r2SCAN ΔSCF predicts that an O atom (neighbours Ga at 1.90 Å (which has 5 O), Ga at 1.94 Å (4 O), Zn at 2.18 Å (4 O), In at 2.25 Å (5 O); 1.91 Å from the defect) at an O vacancy (charge +2; the missing O was bonded to 3 Ga; nearest metals Ga at 1.9 Å, Ga at 1.9 Å, Ga at 2.4 Å, Zn at 2.7 Å and Zn at 3.1 Å) in amorphous In-Ga-Zn oxide (In:Ga:Zn = 1:3:2) (remark: not checked against measurements; a learned potential made the glass; without the cell's charged background, about 0.2 eV higher per unit of positive charge) has an O 1s XPS binding energy shift vs. the mean over O atoms in the defect-free film of 0.76 eV.

HSE06 ΔSCF on r2SCAN+rVV10 geometries predicts that an O atom (in C9H21O6Ti; bonded to C and Ti; accepting an H bond from O; one of 3 alike) of the adsorbed product of the step O-Ti(OiPr)3* + O3 → O-Ti(OiPr)2(OCMe2-OOOH)* (earlier: Ti(OiPr)4 binds at O-H and loses OiPr as iPrOH) on (001)-oriented anatase TiO₂ after surface hydroxylation (4.7 × 10¹⁴ terminal OH groups/cm²) (areal coverage of 0.78 per square nanometer) (remark: not checked against measurements; the real surface's full reconstruction is left out; the product may have lower forms) has a core-level O 1s binding-energy shift (relative to O bonded to C and Ti in gaseous Ti(OiPr)4) of -0.29 eV.

r2SCAN ΔSCF on r2SCAN+rVV10 geometries gives an O atom (bonded to O and Si of the surface) of adsorbed atomic O on dehydrated amorphous SiO₂ with strained, exposed Si sites and 1.4 free OH/nm² (areal coverage of 0.69 per square nanometer) (remark: not checked against measurements; one small patch, and a learned potential made the glass; the surface is metastable, as it has a lower form; a bond of the surface opens; less sure, as electrons probably drifted into a level that the hole pulls down) an O 1s XPS peak shift in binding energy, referenced to O with 2 bonded H neighbours in H₂O vapour of -0.49 eV and an O 1s final-state shift (screening part only) vs. O bonded to 2 H in H₂O(g) of -2.82 eV.

PBEsol ΔSCF on r2SCAN+rVV10 geometries gives a surface O atom (bonded to 2 La, and to Hf of the adsorbate; 0.9 Å above the adsorbate-free surface's top heavy atom) beside the adsorbed product of the step HfCl4 → HfCl3* + Cl* on pristine (0001) facet of hexagonal-phase La₂O₃ (areal coverage of 0.83 per square nanometer) (remark: its lab check passed, but had no case like this; the substrate's O line converged slowly; the product may have lower forms; a little less sure, as it converged slowly) a binding energy offset of the oxygen 1s photoemission peak from the substrate's own peak of 1.05 eV.

HSE06 ΔSCF on r2SCAN geometries predicts that an O atom (neighbours Ga at 1.83 Å (which has 4 O), Zn at 1.93 Å (4 O), Zn at 1.98 Å (5 O); 3.64 Å from the defect) at an O vacancy holding one H (charge -1; as H on metal; the missing O was bonded to 1 In, 1 Ga and 1 Zn; nearest metals Ga at 1.4 Å, In at 1.7 Å, Zn at 2.2 Å, Zn at 3.3 Å and In at 3.5 Å) in amorphous form of InGaZnO₄ (remark: not checked against measurements; a learned potential made the glass; metals trap two of the electrons, and in HSE06 such forms are almost never as stable as charge +1; without the cell's charged background, about 0.2 eV higher per unit of positive charge) has an O 1s XPS binding energy shift vs. the mean over O atoms in the defect-free film of -0.26 eV.

RPBE ΔSCF on r2SCAN+rVV10 geometries gives an O atom (in C6H15O3Si; bonded to C and Si; one of 2 alike) of reacted Si(OEt)4 (split into C6H15O3Si (on Mo and O) and C2H5O (on Mo)) on p(2×1)-O/Mo(110) (0.5 ML, threefold hollow) (areal coverage of 0.89 per square nanometer) (remark: not checked against measurements; other products may be lower; the hole is probably overscreened in this small cell) a core-level O 1s binding-energy shift (relative to O bonded to C and Si in gaseous Si(OEt)4, after adding the adsorbate-free surface's work function) of 0.03 eV.

r2SCAN ΔSCF gives N on the O site complexed with a vacant O site in sinoite (Si₂N₂O) (charge -1, atom: O with 2 Si at 1.62 to 1.63 Å, 3.6 Å from the defect) (remark: such values missed their lab check) an O 1s XPS chemical shift relative to the defect-free host of -0.65 eV, an initial-state component of the oxygen 1s XPS chemical shift, referenced to the defect-free host of -0.65 eV and a final-state contribution to the O 1s core-level shift relative to the perfect crystal of 0.00 eV.

HSE06 ΔSCF on r2SCAN+rVV10 geometries predicts that an O atom (bonded to Ru; one of 2 alike) of intact adsorbed RuO4 on Si(100)-(2×1), with one Cl on each dimer atom (coverage 0.85 per nm²) (remark: not checked against measurements; at best metastable, as a reacted form is lower; a bond of the surface opens; less sure, as electrons probably drifted into a level that the hole pulls down) has an O 1s CLS vs. Ru-bonded O in gas-phase RuO₄ of -2.74 eV.